{"formula": "Be2KP2", "sg": "No. 139", "xc": "phonons alone in PBEsol, at 300 K", "electron mean free path λ (300 K) [nm]": 6.6}